compound & space group & case & theory & remark & defect formation energy [eV] \\
\hline
GeAsSe & - & neutral Se-on-Ge antisite (site 1 of 2) in a sheet, 24-atom cell, from the pure elements & DFT (PBE) & - & 1.9 \\
L12 NiPt3 & - & neutral nickel vacancy, 32-atom supercell, Pt-rich conditions & DFT (r2SCAN) & doubtful: it includes the strain energy of another functional's geometry & 0.3 \\
orthorhombic Ru3Ir5 & Amm2, No. 38 & neutral ruthenium vacancy (site 1 of 3), 32-atom supercell, Ir-rich conditions & MACE-MPA-0 (machine-learned potential) & - & 1.8 \\
tetragonal HfTa2NbC4 & I4/mmm, No. 139 & neutral antisite niobium on the tantalum sublattice, 32-atom cell, μi = μi(pure element) & DFT (PBEsol) & - & 0.1 \\
In6AlAs7 & I-4m2 & neutral As-on-In antisite (site 2 of 3), 28-atom cell, from the pure elements & DFT (PBE) & doubtful: it includes the strain energy of another functional's geometry & 1.6 \\
trigonal MoWS2Te2 & P3m1, No. 156 & neutral tellurium vacancy (next to 3 Mo), 24-atom cell, μi = μi(pure element) & PBE+D3(BJ) & - & 2.4 \\
rucklidgeite (PbBi2Te4) & - & neutral antisite lead on the tellurium sublattice (3-fold site), 28-atom cell, μi = μi(pure element) & rVV10 & - & 1.2 \\
orthorhombic KYOS & Pmm2, No. 25 & neutral antisite yttrium on the potassium sublattice, 32-atom cell, μi = μi(pure element) & SevenNet-l3i5 (machine-learned potential) & - & -0.9 \\
monoclinic Mg5Zn2O7 & C2/m, No. 12 & neutral oxygen vacancy (next to 5 Mg and 1 Zn), 56-atom cell, μi = μi(pure element) & vdW-DF-cx & doubtful: it includes the strain energy of another functional's geometry & 6.5 \\
alpha-quartz silicon(IV) oxide & P3_121, No. 152 & neutral copper interstitial defect, 27-atom supercell, Si-rich conditions & DFT (PBE) & - & 4.5 \\
monoclinic Mo4Se5S3 & Cm, No. 8 & neutral sulfur vacancy (site 3 of 3), 24-atom cell, μi = μi(pure element) & DFT (r2SCAN) & doubtful: it includes the strain energy of another functional's geometry & 3.2 \\
rhombohedral RhPt & R-3m, No. 166 & neutral antisite platinum on the rhodium sublattice, 32-atom supercell, Pt-rich conditions & SevenNet-l3i5 (machine-learned potential) & - & -0.1 \\
triclinic Hf2Ti4C3N3 & P1, No. 1 & neutral carbon vacancy (site 3 of 3), 24-atom cell, μi = μi(pure element) & DFT (r2SCAN) & - & 1.5 \\
In2GaAl2Sb5 & Cm & neutral In-on-Sb antisite (next to 3 Al and 1 In), 30-atom cell, from the pure elements & SevenNet-l3i5 (machine-learned potential) & - & 1.1 \\
trigonal InGa3Se3S & P3m1, No. 156 & neutral gallium self-interstitial, 32-atom cell, μi = μi(pure element) & PBE+D3(BJ) & - & 1.5 \\
triclinic Ga2Al3As3Sb2 & P1, No. 1 & neutral antisite aluminum on the antimony sublattice (next to 3 Al and 1 Ga), 30-atom cell, μi = μi(pure element) & SevenNet-l3i5 (machine-learned potential) & - & 1.6 \\